Crystal, Space group, Functional, Remark, Result
La3Ni3Sb4, I-43d, DFT-r2SCAN, -, cell volume per atom 23.3 Å3/atom
tarapacaite (potassium chromate), -, DFT-r2SCAN, elastically unstable, elastic stiffness constant C11 64.6 GPa; elastic stiffness constant C12 19.9 GPa; elastic stiffness constant C13 19.1 GPa; elastic stiffness constant C22 44.4 GPa; elastic stiffness constant C23 17.2 GPa; elastic stiffness constant C33 52.3 GPa